DFT results

crystal	system	method	remark	result
Mo-for-N substitution in a suspended h-BN monolayer	-	DFT-HSE06	such sites, shapes and spins missed their lab check	shortest Mo–B bond length, charge state -1 2.09 Å; Bader (QTAIM) charge of the Mo atom, q = -1 0.04 e
reactant complex of the gas-phase oxidative addition Rh(C2H4)(acac) + PH3 → RhH(C2H4)(acac)(PH2)	singlet; acac: acetylacetonate	PBE0-D3(BJ)//ωB97X-D3(BJ)	not checked against measurements	relative enthalpy at 298 K (vs. separated reactants) -181.1 kJ/mol
a-GaZnO (Ga:Zn = 5:1)	O atom (bonded to 2 Ga and 2 Zn; 3.83 Å from the defect) at an O vacancy holding one H (charge +1; as H on metal; the missing O was bonded to 3 Ga; nearest metals Ga at 1.6 Å, Ga at 1.9 Å, Ga at 3.0 Å, Ga at 3.2 Å and Ga at 3.6 Å)	LAK on r2SCAN geometries	such values missed their lab check; a learned potential made the glass; includes a lasting rearrangement of the glass	¹⁷O quadrupole coupling C_Q (eQV_zz/h) 4.04 MHz
N_O near the a-Al2O3/a-InGaZn4O7 interface	z = 6.4 Å into a-InGaZn4O7 (z = 0 at interface 1), bonding neighbors: 1 Ga, 1 In, 2 Zn	DFT-HSE06	one site in one model	total spin magnetization in charge state 0 1 μ_B; shortest bond length of the N atom, to Ga, charge state 0 1.984 Å; partial charge of the nitrogen atom from intrinsic atomic orbitals, charge state 0 -0.82 e; largest atomic Hirshfeld spin population, on N, charge state 0 0.68 μ_B